First-principles data

Formula	Symmetry	System	Method	Remark	Result
ZnInGaO4	R3m	Pb on Ga's site, ordered model, charge +1, no free-carrier scattering, averaged over directions	r2SCAN + T-matrix and Boltzmann transport	this method missed its lab check on dopants that give free carriers; the defect's scattering is probably a little low; the real, disordered material conducts heat much less well	defect concentration for a 10% reduction in lattice thermal conductivity at 300 K 2.5e+19 per cm³; defect concentration for a 50% reduction in lattice thermal conductivity at 300 K 5.5e+20 per cm³
amorphous Ga-Zn oxide (Ga:Zn = 2:1)	-	Zn atom (bonded to 4 O; 2.52 Å from the defect) at interstitial H (charge -1; as a hydroxyl; nearest metals Ga at 2.3 Å, Zn at 2.5 Å, Ga at 2.7 Å, Zn at 2.8 Å and Ga at 2.9 Å)	r2SCAN	such values missed their lab check; a learned potential made the glass; metals trap two of the electrons; the sign means little, as η is near 1	C_Q(⁶⁷Zn) -22.4 MHz; asymmetry parameter η of the electric field gradient tensor 0.97
m-zirconium(IV) oxide	-	fluorine at an interstitial site next to chlorine substituting for oxygen ($\mathrm{F_{i}}$–$\mathrm{Cl_{O}}$), charge -1, spin 1/2, on the O site with 3 Zr at a mean 2.09 Å, about C1 symmetry, nucleus: Cl with 4 Zr at 2.48 to 2.85 Å, 5 O at 2.54 to 2.82 Å and 1 F at 2.55 Å, part of the defect, 2.48 Å from the atom with the most spin	PBEsol on HSE06 geometries	the isotropic part lacks core polarization; in a test radical the isotropic part was over 25% off the all-electron value	a$_{iso}$(³⁵Cl) -2.75 MHz; A$_{aniso}$(³⁵Cl) (A∥ = A$_{iso}$ + 2A_aniso) -0.41 MHz
an O vacancy in amorphous In-Ga-Sn-Zn oxide (In:Ga:Sn:Zn = 2:1:1:2)	-	mean over 3 sites with 1 In + 1 Ga + 2 Zn around the O site	HSE06	a learned potential made the glass; not checked against measurements; the RPA puts such levels lower in energy; some of its traps are shallow in r2SCAN, and may ionise in a larger cell	E$_c$ − ε(2+/0) -0.64 eV; depth of the ε(+2/0) transition level below the CBM, after any downhill hop at each charge -0.88 eV; +2/0 transition level below the conduction band, with both charges kept at one site -0.43 eV
Ta at the coincidence interface of Rh(111) with cubic (3C) SiC(111) terminated by Si	-	0.75 nm² of interface per solute atom, surface cell ratio 4:3, relative rotation 30°, residual SiC strain 0.7% / 0.7%	r2SCAN	this method missed its lab check; an idealized interface, with no sites tried inside the SiC; the conductor would break within itself first; includes a transfer of charge that parted faces wouldn't have	ΔW$_{sep}$ per solute atom (Rice-Wang), solute on the SiC fracture surface, negative for embrittlement 3.80 eV; areal change in work of separation caused by the solute (negative if embrittling), solute on the SiC fracture surface 0.81 J m-2
FE Hf$_{0.5}$Zr$_{0.5}$O$_2$(111) (Pca2_1) between (111)-oriented platinum plates with no voltage across them	-	6 cation planes thick, ordered alloy, fcc Pt strained to fit the film, abrupt single-domain model, polarization counted from cubic fluorite, with 1/2 H added for each outermost cation at its top interface, polarized toward the top interface, at the interface that the polarization points away from	r2SCAN+rVV10	not checked against measurements; an electrode reconstructed	number of contacts from film O to electrode Pt, normalized by interface area 6.6 per nm²; minimum d(O–Pt) across the interface (film O, electrode Pt) 2.02 Å; ⟨d⟩ of O(film)–Pt(electrode) contacts 2.11 Å; number of contacts from film Hf to electrode Pt, normalized by interface area 13.3 per nm²; minimum d(Hf–Pt) across the interface (film Hf, electrode Pt) 3.04 Å; ⟨d⟩ of Hf(film)–Pt(electrode) contacts 3.45 Å
α-cristobalite SiO$_2$(101) with a single-silanol density of 4.9 nm⁻²	-	band of the Si-O stretch of OH bonded to Si (the 3rd highest in wavenumber of 3 such; one mode per cell) at the reacting site after the step O-H* + Si(nPr)(OMe)3 → O-Si(OMe)3* + C3H8, 1.6 nm² supercell	PBEsol	the product may have lower forms	mean internuclear distance r of the bonds taking part in the stretch 1.641 Å
CH$_2$CH$_2$OH adsorbed on the (111) face of rhodium after preadsorption of 1.9 C5H4CH3 groups per nm²	-	1.57 nm² surface supercell	r2SCAN+rVV10//rev-vdW-DF2	the same calculation in rev-vdW-DF2 missed its lab check on clean surfaces; the slab's lower magnetic state isn't used	formation energy E$_f$ with respect to gaseous CH$_4$, H$_2$O and H$_2$ 1.56 eV